## Si vacancy with 2 N in place of 2 C beside it near the interface of nitrided SiO2 on the polar faces of 4H-SiC, interface 1, nitrided SiO2 against the Si face ((0001)) of 4H-SiC, 3.2 Å into the 4H-SiC
TASK results
remark: one site in one model; the same calculation in HSE06 missed its lab check
E(-1/-2) − E_V in terms of the 4H-SiC valence band edge: 1.80 eV